Calculated properties

* PtSe₂, nanosheet, bilayer, parallel stacking, Se over Se: DFT-LDA binding energy per unit area between the two layers 0.098 J/m^2
* MoSeTe, sheet, two layers, parallel, Se over a hollow: SevenNet-l3i5+D3(BJ) (machine-learned potential) binding energy per unit area between the two layers 0.585 J/m^2